{"formula": "an O vacancy near the interface of monoclinic HfO2(001) on amorphous SiO2", "case": "6.2 Å into the amorphous SiO2 from interface 1, at a site bonded to 2 Si", "xc": "HISS", "remark": "one site in one model; includes a wider rearrangement of the stack; not converged with the cell's size; the same calculation in HSE06 missed its lab check", "trap level E_t(+2/0) above E_V of monoclinic HfO2 [eV]": 4.34}